Simulation summary

a-InGaZnO₄ at a low density of 5.53 g/cm³, In atom (bonded to 6 O; 3.56 Å from the defect) at an O vacancy holding one H (charge +1; as H on metal; the missing O was bonded to 1 In, 1 Ga and 1 Zn; nearest metals Zn at 1.9 Å, In at 2.1 Å, Ga at 2.7 Å, Zn at 3.4 Å and Zn at 3.4 Å)
functional: DFT-r2SCAN
remark: not checked against measurements; a learned potential made the glass; includes a lasting rearrangement of the glass; without the cell's charged background, about 0.2 eV higher per unit of positive charge; with the core hole its sign may differ
initial-state In 1s core-level binding energy shift relative to the In average in the defect-free film: -0.25 eV
In 1s binding energy shift in the initial-state approximation, relative to the same atom without the defect: -0.02 eV